[PET-MAD-S 1.6 (machine-learned potential)] Al2GaPdLa (space group Imm2): lowest q = 0 optical phonon frequency ν_opt (minus sign if imaginary) = 73.62 1/cm